Simulation summary

PET-OMat-S (machine-learned potential) predicts that monoclinic Ti<sub>7</sub>HfSi<sub>7</sub>Ge in Pm has a compression modulus of 143 GPa.